We ran HSE06 on a magnesium dopant on a hafnium site paired with a hydrogen interstitial defect (Mg_Hf–H_i) in o-HfO2 (Pca21, No. 29) (charge 0, spin 1/2, about C1 symmetry, nucleus: Mg with 7 O at 2.05 to 2.41 Å and 1 H at 2.16 Å, part of the defect, 2.1 Å from the atom with the most spin) (remark: this charge is never the stable one; the electron may be partly the host's own) and found that its ²⁵Mg nuclear quadrupole coupling constant is 7.19 MHz, its η is 0.40, its Voronoi atomic spin population ρ is -0.005 electrons, its net s-electron spin within the atom's projector augmented-wave sphere is -0.001 electrons, its atomic p spin population ρp (PAW sphere) is -0.001 electrons and its integrated d spin density inside the atomic PAW sphere is -0.001 electrons.
We ran r2SCAN on HSE06 geometries on a boron dopant on a silicon site paired with a magnesium dopant on a silicon site (BSi–MgSi) in beta-Si3N4 (P63/m, No. 176) (charge 0, spin 1/2, about C1 symmetry, nucleus: Mg with 4 N at 1.90 to 2.06 Å, part of the defect, 2.06 Å from the atom with the most spin) and found that its ²⁵Mg nuclear quadrupole coupling constant is 17.2 MHz and its Voronoi atomic spin population ρ is 0.002 electrons.
When a manganese dopant on a magnesium site (MnMg) in B1 MgO (charge +1, spin 2, about D4h symmetry, nucleus: Mg with 6 O at 2.07 to 2.11 Å, 4.24 Å from the atom with the most spin, mean of 2 alike) is calculated with DD-PBE0 on HSE06 geometries, the ²⁵Mg nuclear quadrupole coupling constant is -1.79 MHz and the Voronoi atomic spin population ρ is 0.004 electrons.
When a magnesium dopant on a silicon site paired with a silicon antisite on the carbon site (MgSi–SiC) in 4H-SiC (4H polytype, charge +1, spin 1/2, on the hexagonal site of Si and the quasi-cubic site of C, about Cs symmetry, nucleus: Mg with 6 C at 1.97 to 2.59 Å and 5 Si at 2.32 to 2.54 Å, part of the defect, 2.46 Å from the atom with the most spin) is calculated with r2SCAN on HSE06 geometries (remark: this charge is never the stable one), the ²⁵Mg nuclear quadrupole coupling constant is -10.3 MHz and the Voronoi atomic spin population ρ is 0.004 electrons.
We ran r2SCAN on HSE06 geometries on a fluorine dopant on a nitrogen site paired with a magnesium dopant on a gallium site (FN–MgGa) in wurtzite GaN (P63mc, No. 186) (charge 0, spin 1/2, about C1 symmetry, nucleus: Mg with 1 F at 1.99 Å and 3 N at 2.01 to 2.02 Å, part of the defect, 3.32 Å from the atom with the most spin) (remark: this charge is never the stable one) and found that its ²⁵Mg nuclear quadrupole coupling constant is 15.8 MHz and its Voronoi atomic spin population ρ is 0.025 electrons.